DFT results

r2SCAN+rVV10 gives Sr<sub>3</sub>SnO<sub>5</sub> in I4/mcm, tetragonal a net magnetization of 0.00 μB/atom.
r2SCAN meta-GGA predicts that a neutral tungsten vacancy (V<sub>W</sub>) in YWN<sub>2</sub> in Pnma, orthorhombic (W-rich) has a ΔE<sub>f</sub> of 2.27 eV.
r2SCAN meta-GGA gives a (001)-oriented Hf<sub>4</sub>Rh<sub>5</sub>Ir surface in Cmmm, orthorhombic a surface energy of 1.87 J m-2.
r2SCAN+rVV10 gives K<sub>4</sub>SrI<sub>6</sub> in R-3c, rhombohedral a cell volume per atom of 43.0 Å³/atom.
r2SCAN, against HSE06's band edges gives Si on P's site in ZnAlPS in R3m an acceptor level above the VBM of 1.11 eV and a deepest defect transition level, from the nearer of the VBM and CBM of 1.11 eV.
PET-MAD, by classical dynamics at 300 K predicts that LaPd<sub>6</sub>As<sub>4</sub> in P-6m2, hexagonal (temperature: 1200) has a coefficient of linear thermal expansion (CLTE) at room temperature from MD simulations using a universal machine-learning potential of 18.8 10⁻⁶/K.
r2SCAN meta-GGA predicts that Ag<sub>7</sub>Al<sub>3</sub> in Pmmn, orthorhombic has a ρ of 8.40 g/cm³, an energy relative to competing phases of 17 meV per atom, an atomisation energy per atom of 3.13 eV per atom and a density of states at the Fermi energy of 0.27 per eV per atom.
r2SCAN meta-GGA predicts that YMgCo<sub>2</sub>Ni<sub>2</sub> in Imm2, orthorhombic has a minimum anti-site pair energy of 0.07 eV.
r2SCAN meta-GGA predicts that CoNiAs<sub>2</sub> in P-3m1, trigonal has a ρ of 8.07 g/cm³, an energy relative to competing phases of 42 meV per atom, an atomisation energy per atom of 3.99 eV per atom and a density of states at the Fermi energy of 0.57 per eV per atom.
r2SCAN+rVV10 gives Ag2GeS3 in Cmc21 a modulus of rigidity (G) of 13 GPa and a Young's modulus E of 36 GPa.
r2SCAN meta-GGA predicts that a (114)-oriented V<sub>2</sub>Ru surface in I4/mmm, tetragonal has a surface energy of 3.33 J m-2.
r2SCAN meta-GGA predicts that a (100)-oriented Ti<sub>5</sub>Al<sub>2</sub>Sn surface in I4/mmm, tetragonal has a work function φ of 4.12 eV.
a search for surface states (r2SCAN) predicts that CuZn<sub>2</sub>AlSe<sub>4</sub> in I-42m, tetragonal (remark: may differ on a face or cut of like energy) has a theoretical extent of unoccupied surface states into the band gap of 0.00 eV, a theoretical energy by which filled surface states extend into the bandgap of 0.00 eV and a theoretical total extent of surface states into the band gap of 0.00 eV.
r2SCAN meta-GGA predicts that Ba<sub>2</sub>Rh<sub>2</sub>Sn in Immm, orthorhombic has a net magnetization of 0.00 μB/atom.
r2SCAN+rVV10 predicts that a (201)-oriented Sc<sub>4</sub>BS<sub>3</sub> surface in Cmmm, orthorhombic has a surface energy of 1.01 J m-2.
r2SCAN meta-GGA gives Ti<sub>4</sub>SnO<sub>10</sub> in P-1, triclinic a K<sub>0</sub> of 196 GPa.
r2SCAN meta-GGA gives a (010)-oriented NiRu<sub>2</sub>Al<sub>3</sub> surface in Cmmm, orthorhombic (no spin) a surface energy of 2.41 J m-2.
r2SCAN+rVV10 predicts that a (100)-oriented AuGeTe surface in P2<sub>1</sub>3, cubic has a surface energy of 0.53 J m-2.
r2SCAN meta-GGA gives the (102) surface of MoCoB in Pnma (no spin) a surface energy of 3.83 J m-2.
r2SCAN meta-GGA gives a (011)-oriented AgC<sub>3</sub>O<sub>5</sub>N<sub>5</sub> surface in P2<sub>1</sub>/c, monoclinic a VBM depth below vacuum of 6.92 eV.
r2SCAN meta-GGA predicts that a neutral oxygen vacancy (V<sub>O</sub>) in orthorhombic samarium orthoaluminate (O-rich) has a ΔE<sub>f</sub> of 6.97 eV.
r2SCAN+rVV10 predicts that Mn<sub>2</sub>NbS<sub>6</sub> in C2/m, monoclinic has a K<sub>0</sub> of 39 GPa.
r2SCAN+rVV10 predicts that Rb<sub>4</sub>SnCl<sub>6</sub> in R-3c, rhombohedral has a ρ of 3.14 g/cm³, an energy relative to competing phases of 16 meV per atom and an atomisation energy per atom of 3.34 eV per atom.
r2SCAN+rVV10 predicts that pilsenite (Bi<sub>4</sub>Te<sub>3</sub>) has a theoretical bandgap of 0.00 eV.
r2SCAN meta-GGA predicts that LiRuP in P4/nmm, tetragonal has a ρ of 5.05 g/cm³, an energy relative to competing phases of -67 meV per atom, an atomisation energy per atom of 4.53 eV per atom and a density of states at the Fermi energy of 0.28 per eV per atom.
r2SCAN meta-GGA gives Sc<sub>2</sub>InTe<sub>4</sub> in Cmcm, orthorhombic a net magnetization of 0.00 μB/atom.
r2SCAN+rVV10 gives a (30-31)-oriented LaPt<sub>4</sub>Ga<sub>6</sub> surface in P-6m2, hexagonal a surface energy of 1.45 J m-2.
DD-r2SCANH gives Sc<sub>2</sub>(CN<sub>2</sub>)<sub>3</sub> (scandium carbodiimide) in R-3c, rhombohedral a theoretical bandgap of 5.54 eV.
G0W0 from r2SCAN predicts that Hf2N2S in P-3m1 has a theoretical direct–fundamental quasiparticle gap difference (G₀W₀, electron–hole interaction neglected) of 1.14 eV.
r2SCAN meta-GGA predicts that a (110)-oriented Ca<sub>3</sub>Ga<sub>4</sub>O<sub>9</sub> surface in Cmm2, orthorhombic has a VBM depth below vacuum of 5.90 eV.
a fit to the RPA's screening (on r2SCAN's bands) predicts that Y(SH)2Cl in P21/m has a screening parameter of 1.27 Å⁻¹.
r2SCAN+U, scaled to measurement predicts that ZnAs<sub>2</sub>O<sub>4</sub> (zinc metaarsenite) in P2<sub>1</sub>/c, monoclinic has an E<sub>em</sub>(Mn²⁺) from r²SCAN+U of 2.15 eV.